Calculated properties

Formula; Space group; Case; Functional; Result
Ca2BiCl; R-3m; -; optB88-vdW; V/N 31.0 A^3/atom
MgBi2O6; P42/mnm; +1% uniaxial strain along [001]; DFT-r2SCAN; V/N 12.8 A^3/atom
orthorhombic Al3GaP3Sb; Amm2; -; DFT-PBEsol; calculated bandgap 0.31 eV
triclinic AlGaIn2Sb2As2; P1; -; rev-vdW-DF2; V/N 29.6 A^3/atom